Task: estimate the rev-vdW-DF2 result for cyclo[C(CH2CH3)(O)CCCHCH]* → CH3CH2C(C)(O)CHCHC* on Rh(211).
Answer: C–C distance at the transition state (breaking bond) 1.83 Å, magnitude of the TS imaginary frequency with the slab atoms held fixed 128 cm⁻¹, q_Bader(ads) at the TS -1.04 e and zero-point energy correction to the forward activation energy -0.08 eV

Q: What does rev-vdW-DF2 give for CH3C(C)CHCC* → CH3C(C)CHC* + C* on Ru(0001)?
A: The C–C distance at the transition state (breaking bond) is 2.05 Å, the magnitude of the TS imaginary frequency with the slab atoms held fixed is 303 cm⁻¹, the q_Bader(ads) at the TS is -1.25 e and the zero-point energy correction to the forward activation energy is -0.07 eV.

Task: estimate the rev-vdW-DF2 result for scission of surface-bound C2H5 into surface-bound CH3 and CH2 on Mo(110).
Answer: C–C distance at the transition state (breaking bond) 2.16 Å, magnitude of the TS imaginary frequency with the slab atoms held fixed 567 cm⁻¹, q_Bader(ads) at the TS -0.78 e and zero-point energy correction to the forward activation energy -0.14 eV

Task: estimate the rev-vdW-DF2 result for the reaction CCHCCHCO* → CHCCHC* + CO* on Ir(111).
Answer: C–C distance at the transition state (breaking bond) 2.01 Å, magnitude of the TS imaginary frequency with the slab atoms held fixed 625 cm⁻¹, q_Bader(ads) at the TS -0.73 e and zero-point energy correction to the forward activation energy -0.08 eV